Simulation summary

monoclinic HfO$_2$, Nb at the Hf position complexed with N at the O position, charge +1, spin 1/2, on the O site with 3 Hf at a mean 2.08 Å, about C1 symmetry, nucleus: Hf with 6 O at 2.02 to 2.25 Å and 1 N at 2.23 Å, 2.23 Å from the atom with the most spin | PBEsol on HSE06 geometries (remark: hardly checked against measurements for such a metal; this charge is never the stable one; the isotropic part lacks core polarization) | Hf-177 isotropic HFCC: -13.1 MHz | ¹⁷⁷Hf dipolar HFC A$_{dip}$ (A∥ = A$_{iso}$ + 2A_dip): -0.39 MHz